1. KGaBr4 (Ama2): r2SCAN+rVV10 ΔHf -1.34 eV atom⁻¹
2. Rb2InAlF6 (P-1): HSE06 hybrid DFT computed smallest direct gap 5.37 eV
3. Ca3NiPd (C2/m): r2SCAN meta-GGA photon-energy span of the hyperbolic band 0.00 eV, C* 5, lightness L* 78, a* (+ red, − green) 1, CIELAB yellow-blue coordinate b* 5, smallest principal plasma frequency ħω_p 2.49 eV
4. HgPSe2S (P-1): r2SCAN meta-GGA highest hole effective mass in any crystal direction 2.07 m₀, separation ΔE between the top valence band and the next lower band at the hole band edge 0.46 eV, smallest splitting between the lowest and next conduction bands near the conduction band minimum 0.54 eV, smallest separation ΔE_min to the next band for near-edge hole states 0.10 eV, effective mass of holes in the lightest intralayer direction at the r2SCAN level 0.55 m₀, in-plane m*h,max/m*h,min (r2SCAN) 2.9
5. MoB2 (Pmmn): r2SCAN meta-GGA ρ 6.84 g cm⁻³, cohesive energy of the solid 6.35 eV atom⁻¹, density of states at the Fermi level 0.173 per eV per atom [experiment: MoB2 (hexagonal, P6/mmm): density 7.8 g/cm³; MoB2 (phase not stated): cohesive energy 446.1 kcal/mol (derived from formation enthalpy at 298 K)]
6. Na2Nb2Si3O12 (P213): r2SCAN, of the electrons alone, at long wavelengths index of refraction (n) 1.811, birefringence δ 0.000
7. Li4ZnGaAl2 (P-4m2): r2SCAN meta-GGA volume per atom 14.9 Å³/atom
8. SrLaO2I (Cmcm), temperature: 300: PET-MAD, anharmonic (SCPH), on a structure that the potential relaxed and DFT didn't static ω_min in the supercell (SCPH, ML potential, T = 300 K) 15 cm⁻¹, static ω of the softest cell-doubling phonon (T = 300 K, SCPH, ML potential) 23 cm⁻¹, static frequency of the lowest-lying zone-centre optic mode, provided it is polar, at room temperature by SCPH with a machine-learning interatomic potential 44 cm⁻¹, SCPH anharmonicity score at room temperature computed with a machine-learned interatomic potential 0.22, MLIP-based SCPH lattice vibrational free energy at room temperature -17.3 meV atom⁻¹, minimum T with no imaginary phonon modes (SCPH + MLIP) 0.0 K